## Na₂In₂SiGe₃O₁₂ in P1
PBEsol results
formation enthalpy: -1.93 eV atom⁻¹

## In3Ga2As2Bi3 in R3m
r2SCAN+SOC results
formation enthalpy: -0.14 eV atom⁻¹